Simulation summary

formula & case & theory & remark & Fermi-referenced C 1s XPS binding energy calibrated to a single measured peak [eV] \\
\hline
clean TiN(100) slab & C atom (bonded to H, 2 C and Hf; one of 5 alike) of intact adsorbed HfCp(NMe2)3, θ = 0.86 nm⁻² & r2SCAN ΔSCF on r2SCAN+rVV10 geometries & its lab check passed, but had no case like this; the hole is probably overscreened in this small cell; a charge-transfer final state, so the main line may lie higher & 285.55 \\